Computed values

Li2TaNbO6 (R3) by DFT (PBE) => highest zone-centre vibration of the computed cell 870.9 cm⁻¹, energy of mixing from LiTaO3 and LiNbO3 in the R3c structure 2.263 meV/atom
ordered Ba₀.₅Sr₀.₅, (010) slab, ~13 Å slab cut parallel to the {110} planes of the cubic parent structure by DFT (PBE) => work function 2.55 eV
InScTe₃ (Cm), two-dimensional crystal, 3 monolayers by DFT-LDA => calculated band gap 0.00 eV
CaF2-type CoSi₂(111), 18.6 Å thick film by DFT (PBE) => surface energy 1.45 J/m2
CdI2-type NiO₂, two-dimensional crystal, 3 monolayers by PBE+D2 => calculated smallest direct gap 1.075 eV
NaBiZr₂O₆ (C2/m) by DFT (PBE) => bulk modulus 47 GPa
Hf₂Nb₂C₂PN (I4/mmm) by DFT (PBE) => density of states within about 0.4 eV of the Fermi level 0.408 states/eV per atom
Al3InN4 (P-43m) by revTPSS => volume 11.7 Å³/atom
ordered PdAs₁.₅P₀.₅ (P1) by DFT-LDA => mean distance from P to its 4 nearest neighbours 2.328 Å
Al2Cu (P-3m1), Pd substituting for Cu, 1 in 9 by DFT-LDA (remark: doubtful) => density of states within about 0.4 eV of the Fermi level 0.251 states/eV per atom
hexagonal BaCl₂(101̄0), 6.9 Å thick film by DFT (PBEsol) => mean distance to the nearest neighbour 2.980 Å, distance between the film's outermost nuclei 6.880 Å, shortest distance between two atoms 2.902 Å
TlZn (Amm2) by DFT (PBEsol) (remark: doubtful: the cell and its end members may not have kept one structure) => energy of mixing from Tl and Zn in the P63/mmc structure 235.0 meV/atom
Ti₂CN(100) (Pmmn), 4.5 Å thick film by PET-MAD-S 1.6 (machine-learned potential) => surface energy 3.78 J/m2
Au, Oᵢ⁰ center, 27 atoms/cell by DFT (PBEsol) (remark: doubtful) => density of states within about 0.4 eV of the Fermi level 0.358 states/eV per atom
ordered W₀.₇₅Mo₀.₂₅Te₂ (Pmm2), Bi_Te center (site 3 of 4), substituted fraction x = 1/16 by PBE+D3(BJ) => calculated widest gap near the Fermi level 0.498 eV, calculated gap between filled and empty levels 0.000 eV
Hf₂ZrSi₃N₈ (P1), V_N⁰ center (site 8 of 8), relative to the pure elements, supercell of 28 atoms by DFT (PBEsol) => formation energy 3.23 eV